{"formula": "GeInSe", "sg": "R3̄m, rhombohedral", "case": "(0001)-oriented surface", "xc": "the study of adsorption in HSE06+D4 (starting from r2SCAN+rVV10's structures)", "remark": "at this coverage", "adsorption energy of hydrogen from HSE06 with the D4 dispersion correction [eV]": 1.78}
{"formula": "RuSiZr", "sg": "P6̄2m, hexagonal", "case": "(0001)-oriented surface", "xc": "the study of adsorption in HSE06+D4 (starting from r2SCAN's structures)", "adsorption energy of hydrogen from HSE06 with the D4 dispersion correction [eV]": -1.268}
{"formula": "GaHfNi", "sg": "P6̄2m, hexagonal", "case": "(112̄1)-oriented surface", "xc": "the study of adsorption in HSE06+D4 (starting from r2SCAN's structures)", "adsorption energy of hydrogen from HSE06 with the D4 dispersion correction [eV]": -1.29}
{"formula": "As₃PbPd₄", "sg": "Imm2, orthorhombic", "case": "(101)-oriented surface", "xc": "the study of adsorption in HSE06+D4 (starting from r2SCAN's structures)", "remark": "on one of two sides that nearly tie", "adsorption energy of hydrogen from HSE06 with the D4 dispersion correction [eV]": -0.19, "E_ads(H) − E_ads(CO) (HSE06+D4) [eV]": 0.58}
{"formula": "C₅N₃Ti₁₆", "sg": "Cm, monoclinic", "case": "(201)-oriented surface", "xc": "the study of adsorption in HSE06+D4 (starting from r2SCAN's structures)", "remark": "on one of two sides that nearly tie", "adsorption energy of hydrogen from HSE06 with the D4 dispersion correction [eV]": -1.60}
{"formula": "TiRhAs", "sg": "Pnma", "case": "(210) surface", "xc": "the study of adsorption in HSE06+D4 (starting from r2SCAN's structures)", "adsorption energy of hydrogen from HSE06 with the D4 dispersion correction [eV]": -0.83, "HSE06-D4 adsorption energy of CO [eV]": -2.11, "E_ads(H) − E_ads(CO) (HSE06+D4) [eV]": 1.28}
{"formula": "Ag₂CdO₄", "sg": "I4₁/amd, tetragonal", "case": "(001)-oriented surface", "xc": "the study of adsorption in HSE06+D4 (starting from r2SCAN's structures)", "adsorption energy of hydrogen from HSE06 with the D4 dispersion correction [eV]": -1.693}
{"formula": "BaBi₂OSc₂", "sg": "P4/mmm, tetragonal", "case": "(001)-oriented surface", "xc": "the study of adsorption in HSE06+D4 (starting from r2SCAN's structures)", "adsorption energy of hydrogen from HSE06 with the D4 dispersion correction [eV]": 0.70}